Simulation summary

At the BLYP level, a 2D slab of ordered InBr0.25Cl0.75 (remark: doubtful: the cell and its end members may not have kept one structure) shows an energy of mixing from InCl and InBr as such sheets of 4.137 meV/atom.
At the PBEsol level, a sheet of Hf3Se5S shows an electron affinity of 5.59 eV.
According to PBEsol, the (010) face of B1 Co1 Ni1 (Ima2) (d_slab = 9.8 Å) (remark: doubtful) has a spin polarisation near the Fermi level of -17.18 %.
At the PBE level, the (010) face of Si1 Te6 Ti2 (C2/m) (d_slab = 5.4 Å) shows a density of states within about 0.2 eV of the Fermi level of 0.895 states/eV per atom.
At the PBEsol level, Mg1 O8 Ta2 Ti1 (P2) shows a lattice constant a of 4.650 Å, a lattice constant b of 5.636 Å and a lattice constant c of 5.003 Å.
According to MACE-MPA-0 (machine-learned potential), InAl3B2As6 (P1) has a volume of 21.2 Å³/atom.
According to r²SCAN, ordered Hg0.25Zn0.75Te0.75Se0.25 (Cm) has a density of 6.211 g/cm³, a mean distance to the nearest neighbour of 2.593 Å, a lattice constant a of 16.08 Å, a lattice constant b of 4.306 Å, a lattice constant c of 7.484 Å and a β of the conventional cell of 117.6 °.
At the r²SCAN level, ordered SrZr0.5Ti0.5O3 (Fm-3m) shows a calculated band gap of 2.88 eV.